Ga₂Se₃, (010) thin film, thickness t ≈ 12 Å by PBE => conduction band minimum below the vacuum level 4.15 eV
orthorhombic GeSi₅ (Imm2, no. 44), (100) slab, H-passivated thin film, t = 3.9 Å by PBE0@PBE => conduction band minimum below the vacuum level 2.27 eV
tetragonal In₂SbBi (P4mm, no. 99) by PBE+D3(BJ) => cell parameter a 4.855 Å, c-axis length 4.814 Å, crystal density 8.202 g/cc, average distance from each atom to its closest neighbor 3.056 Å, mean separation ⟨d⟩ between indium and its 12 closest neighbors 3.437 Å
monoclinic Ti₂BC (P2₁/m, no. 11) by r2SCAN+rVV10 => volume per atom 10.5 Å^3/atom
HfO₂, (001) thin film, thickness of about 10 Å, with substitution of the outermost O by S by PBE => conduction band minimum below the vacuum level 4.44 eV
monoclinic AgP₂ (P2₁/c, no. 14), (100) slab, d_slab = 11.3 Å by PBEsol => average distance from each atom to its closest neighbor 2.272 Å, vertical distance between the film's topmost and bottommost nuclei 9.075 Å, separation of the closest pair of atoms 2.191 Å
monoclinic MoWSTe₃ (C2/m, no. 12), two-dimensional (2D) nanosheet, 2-layer stack by PBE => ionization potential 5.05 eV
trigonal ZrHf₂Se₃Te₃ (P3m1, no. 156), neutral hafnium monovacancy (V_Hf) (site 2 of 2), 36-atom simulation cell, with respect to the elemental phases by PBE+D3(BJ) => E_f 4.68 eV
triclinic BiSi₁₅ (P-1, no. 2), near configuration by WC (remark: doubtful: it includes the strain energy of another functional's geometry) => pair interaction energy E_int (negative values indicate attraction) 0.063 eV
orthorhombic TiSi (Cmmm, no. 65), (100) slab, d_slab = 3.6 Å by PET-MAD-S 1.6 (machine-learned potential) => γ_surf 1.73 J m⁻²
hexagonal PtScMgSi (P6₃mc, no. 186), (10-10) slab, d_slab = 7.5 Å by PBEsol => γ_surf 1.63 J m⁻²
orthorhombic SnPbO₂ (Imma, no. 74), two-dimensional (2D) nanosheet, 1L by SCAN => ionization potential 4.88 eV
rhombohedral Pb₄S₂SeTe (R3m, no. 160), (11-20) slab, d_slab = 4.4 Å by r2SCAN => calculated band-gap energy 1.87 eV
tetragonal NiFe₄ (I4/mmm, no. 139) by EAM (force field) => elastic stiffness c44 157.2 GPa
W2S3Se (P21/m), sheet, 1 layer by optB86b-vdW (remark: doubtful) => conduction band minimum below the vacuum level 3.66 eV
HfAgGe (I4/mmm), neutral Hf interstitial, 30-atom cell by PBEsol => mean density of states in a window of roughly ±0.4 eV centred on E_F 0.360 states/eV per atom
cubic CsPbCl3 (Pm-3m) by r2SCAN => crystal density 4.059 g/cc, average distance from each atom to its closest neighbor 3.072 Å, cell parameter a 5.674 Å, mean separation ⟨d⟩ between chlorine and its 2 closest neighbors 2.837 Å [measured: density 4.168 g/cm³ (cubic perovskite, 323 K, X-ray density), a = 5.61 Å (cubic perovskite)]
orthorhombic SnHfGe₂O₈ (C222, no. 21) by PBE => bulk elastic modulus 159 GPa
Bi₂Sb₂S₃Te₃, two-dimensional (2D) nanosheet by PBE (remark: doubtful) => ionization potential 6.05 eV
hexagonal BP (P6₃/mmc, no. 194), two-dimensional (2D) nanosheet, 3-layer stack by rev-vdW-DF2 => ionization potential 5.33 eV
Sb₄SSe₂Te₃, two-dimensional (2D) nanosheet by r2SCAN+rVV10 (remark: doubtful) => ionization potential 5.38 eV
rhombohedral Ga₃InS₆ (R3, no. 146), neutral indium interstitial (Inᵢ), 30-atom simulation cell, with respect to the elemental phases by r2SCAN (remark: doubtful) => E_f 1.67 eV
Zn3SSeTe (P3m1), neutral S vacancy, under +0.75% of biaxial strain in the (0001) plane (on the ordered crystal's own axes), 24-atom cell, from the pure elements by PBE => E_f 3.08 eV
trigonal Zn₃CdMg₂O₆ (P31m, no. 157), (10-10) slab, d_slab = 14.9 Å by LDA (remark: doubtful: it includes the strain energy of another functional's geometry) => γ_surf 1.49 J m⁻²